Calculated properties

Compound, Symmetry, System, Method, Remark, Result
Ta4AlSi, I422, -, HSE, -, mean density of states in a window of roughly ±0.4 eV centred on EF 0.453 states/eV per atom
ordered Ta0.5Nb0.5C, P-6, -, r²SCAN, -, mean density of states in a window of roughly ±0.4 eV centred on EF 0.465 states/eV per atom
TiGaN2, P4/mmm, -, rSCAN, -, mean density of states in a window of roughly ±0.4 eV centred on EF 0.347 states/eV per atom
Co4Ni4AsP3, I4mm, under an applied pressure of 2.5 GPa, HSE, -, mean density of states in a window of roughly ±0.4 eV centred on EF 0.190 states/eV per atom
V2TiWS8, Pmm2, -, vdW-DF2, -, mean density of states in a window of roughly ±0.4 eV centred on EF 0.496 states/eV per atom; DOS spin polarization near EF 21.33 %; largest local magnetic moment (spin contribution) 0.852 μ_B
Pt4AlGa3Ge4, P-43m, -, r²SCAN, -, mean density of states in a window of roughly ±0.4 eV centred on EF 0.292 states/eV per atom
AgTlO2, C2/m, -, BLYP, -, mean density of states in a window of roughly ±0.4 eV centred on EF 0.298 states/eV per atom
Ta3NbGa2B2, Cm, -, r²SCAN, -, "mean density of states in a window of roughly ±0.4 eV centred on EF 0.313 states/eV per atom; highest Gamma-point phonon wavenumber of the calculated cell 724.9 cm-1; energy of mixing ΔE_mix (reference states: Ta2GaB and Nb2GaB, both in space group R3m) 1.968 meV atom⁻¹"
Mn2NiPt9, P-3m1, "(0001) biaxial strain, ε∥ = +2.4%, ε⊥ = 0", r²SCAN, -, mean density of states in a window of roughly ±0.4 eV centred on EF 0.849 states/eV per atom; DOS spin polarization near EF -10.54 %; largest local magnetic moment (spin contribution) 4.222 μ_B; strain-induced change in total energy 25.89 meV atom⁻¹; average in-plane stress (tensile positive) 10.86 GPa
ordered NiAl1.5In0.5, Pn-3m, -, MS2, doubtful, mean density of states in a window of roughly ±0.4 eV centred on EF 0.394 states/eV per atom
Ba2Au2Ag2SnGe3, C2, -, r²SCAN, -, mean density of states in a window of roughly ±0.4 eV centred on EF 0.353 states/eV per atom; Hill shear modulus 33.09 GPa; isotropic Young's modulus in the Voigt–Reuss–Hill (VRH) scheme 85.00 GPa; highest Gamma-point phonon wavenumber of the calculated cell 194.5 cm-1; Poisson's ratio (Voigt–Reuss–Hill average) 0.284; vL (polycrystal) 3.592 km/s
TaNbPt2Zn8, C2/m, -, HSE, -, mean density of states in a window of roughly ±0.4 eV centred on EF 0.411 states/eV per atom